Calculated properties

Compound & System & Functional & Remark & Hf 4f7/2 relative binding energy (substrate line set to zero) [eV] \\
\hline
hydroxyl-covered m-HfO$_2$($\bar{1}$11) with terminal OH at 2.3/nm², bridging OH at 2.3/nm² and H$_2$O at 2.3/nm² & Hf atom (bonded to 4 Cl, and to 2 O of the surface) of intact adsorbed HfCl4, coverage 0.76 × 10¹⁴ cm⁻² & PBEsol ΔSCF on r2SCAN+rVV10 geometries & its lab check passed, but had no case like this; a bond of the surface opens; less sure for a transition metal in a compound & 1.02 \\